Calculated properties

1. HfSSe (space group P3m1), sheet, 1 layer: PBE (remark: doubtful) conduction band minimum below the vacuum level 5.19 eV
2. PbBr2 (lead(II) bromide), free-standing 2D crystal: PW91 conduction band minimum below the vacuum level 4.33 eV
3. WTe2 (tungsten ditelluride), free-standing 2D crystal: r2SCAN conduction band minimum below the vacuum level 3.75 eV
4. GaAlO3(11-20) slab (space group R3c, rhombohedral), 9.8 Å thin film: HSE06@PBE conduction band minimum below the vacuum level 4.43 eV
5. thortveitite-type cadmium pyroarsenate(110) slab, 11.1 Å thin film: PBE0@PBE conduction band minimum below the vacuum level 4.72 eV
6. Bi2Te3 (bismuth telluride) (space group R-3m, rhombohedral), free-standing 2D crystal, 2 ML: r2SCAN conduction band minimum below the vacuum level 4.30 eV [experiment: Bi2Te3 (R-3m): electron affinity = 5.2 eV]
7. ordered AlP0.5As0.5(11-20) slab (space group P3m1, trigonal), 7.9 Å thin film: HSE06@PBE conduction band minimum below the vacuum level 3.56 eV
8. GaBSb2(11-20) slab (space group R3m, rhombohedral), 8.0 Å thin film: PBEsol conduction band minimum below the vacuum level 4.39 eV
9. ilmenite-type magnesium metastannate(0001) slab (space group R-3, rhombohedral), 14.1 Å thin film: PBEsol conduction band minimum below the vacuum level 3.24 eV
10. K2PtSi2 (space group P-3m1), (11-20) surface, 5.7 Å film: r2SCAN conduction band minimum below the vacuum level 2.50 eV
11. ordered Sn0.5Ge0.5Se2 (space group P2/m, monoclinic), free-standing 2D crystal, 2 ML: PBE+D3 conduction band minimum below the vacuum level 5.67 eV
12. ordered In0.75Ga0.25S, free-standing 2D crystal: MS2 (remark: doubtful) conduction band minimum below the vacuum level 4.37 eV
13. SrHfCO(11-20) slab (space group R3m, rhombohedral), 6.9 Å thin film: PW91 conduction band minimum below the vacuum level 2.01 eV
14. low cristobalite (silica), (001) facet, 7.0 Å thin film: PBEsol conduction band minimum below the vacuum level 4.47 eV [experiment: SiO2 (amorphous): electron affinity = 0.9 eV (300 K, approximate)]
15. InAs (indium arsenide), (110) surface slab, ca. 9 Å thick: HSE06@PBE conduction band minimum below the vacuum level 3.82 eV
16. SbGaSe2Te (space group Cm, monoclinic), free-standing 2D crystal, number of layers: 1: LDA (remark: doubtful) conduction band minimum below the vacuum level 4.50 eV
17. Ga2NAs(11-20) slab (space group P3m1, trigonal), 5.4 Å thin film: PBE conduction band minimum below the vacuum level 4.55 eV
18. SrCaOsH6(110) slab (space group F-43m, cubic), 10.4 Å thin film: PW91 conduction band minimum below the vacuum level 2.13 eV
19. Bi3SbTeSe5, sheet: PBE conduction band minimum below the vacuum level 4.90 eV
20. ordered Cd0.6Zn0.4S0.6Se0.4(11-20) slab (space group R3m, rhombohedral), 4.0 Å thin film: r2SCAN conduction band minimum below the vacuum level 3.56 eV
21. Al4BiAs2Sb(11-20) slab (space group R3m, rhombohedral), 4.3 Å thin film: PBE conduction band minimum below the vacuum level 3.58 eV
22. BiSbSe2Te, free-standing 2D crystal: r2SCAN (remark: doubtful) conduction band minimum below the vacuum level 4.29 eV
23. AlNO4(100) slab (space group I-4, tetragonal), 4.6 Å thin film: r²SCAN+rVV10 conduction band minimum below the vacuum level 4.61 eV
24. InSb2Se4Br, sheet: PBEsol conduction band minimum below the vacuum level 4.45 eV